compound; space group; case; functional; remark; energy of formation [eV]
CuMgSb; Cmc2₁; neutral magnesium on the antimony site, 24-site supercell, all Δμ = 0 relative to the elemental phases; PBEsol; -; 1.3
Ti3AgCu4; Pmm2; neutral Ag vacancy, 32-atom cell, from the pure elements; r2SCAN+SOC; doubtful: it includes the strain energy of another functional's geometry; 1.0
Ga₄AuRh₃La₂; P-4m2; neutral vacancy on the gallium sublattice (site 1 of 3), 30-site supercell, all Δμ = 0 relative to the elemental phases; HSE06; doubtful: it includes the strain energy of another functional's geometry; 1.5
Ca2RhPdSn4; Amm2; neutral Rh-on-Sn antisite (next to 5 Ca, 2 Pd, 1 Rh and 4 Sn), 32-atom cell, from the pure elements; SevenNet-0 (machine-learned potential); doubtful: it relaxed to a cell whose proportions differ from the given one's by over 8%; 0.5